Computed values

triclinic silver manganese phosphate (AgMnPO4) (P-1), (011) surface plane, terminated by 2 O, with 2 O and Ag2MnP2 beneath, from the bulk band edges
functional: r2SCAN+U
ionisation energy: 5.79 eV

(100)-oriented monoclinic gallium(III) oxide surface, O-terminated, with GaO beneath, from the bulk band edges
functional: HSE06 hybrid DFT
ionisation energy: 8.07 eV

C14H14CuN4O8 (P-1), (100) surface, ending in H (out of OH) over half a plane of H, half a plane of C, C, half a plane of H, half a plane of H, N, N, half a plane of C, C, C, half a plane of H, H, O (out of OH) and CO, from the bulk band edges
functional: HSE06 hybrid DFT
ionisation energy: 4.78 eV

(01-11)-oriented trigonal La2TeS2 surface (P-3m1), S-terminated, with La beneath, from the bulk band edges
functional: r2SCAN+rVV10
ionisation energy: 5.45 eV

(100)-oriented H-type lanthanum disilicate surface, O-terminated, with Si, O, LaO, La, 6 O, LaSi, 2 Si and O beneath, from the bulk band edges
functional: r2SCAN meta-GGA
ionisation energy: 7.42 eV

SnGeTe2 (Pnma), (001) surface, ending in Sn over Te, from the bulk band edges
functional: r2SCAN+rVV10
ionisation energy: 4.50 eV

(001)-oriented tetragonal Cd3BeS4 surface (I-42m), terminated by a half-occupied layer of Cd, with 2 S beneath, from the bulk band edges
functional: HSE06 hybrid DFT
ionisation energy: 6.05 eV

(010)-oriented monoclinic CuAlSeS surface (Cc), Cu-terminated, with AlSeS beneath, from the bulk band edges
functional: r2SCAN meta-GGA
ionisation energy: 5.49 eV

(11-20)-oriented 2H-aluminum phosphide surface, AlP-terminated, with AlP beneath, from the bulk band edges
functional: HSE06 hybrid DFT
ionisation energy: 6.06 eV

(0001)-oriented zinc metagermanate ilmenite surface, Zn-terminated, with 3 O beneath, from the bulk band edges
functional: HSE06 hybrid DFT
ionisation energy: 7.51 eV

(10-13)-oriented trigonal ZnSbAsO6 surface (P-31c), terminated by a half-occupied layer of O, with SbO2, Zn, SbO2, 2 O and O beneath, from the bulk band edges
functional: HSE06 hybrid DFT
ionisation energy: 9.00 eV

(100)-oriented tetragonal BaMg2F6 surface (P4/mmm), terminated by a half-occupied layer of BaF2, with Mg2F4 beneath, from the bulk band edges
functional: HSE06 hybrid DFT
ionisation energy: 8.94 eV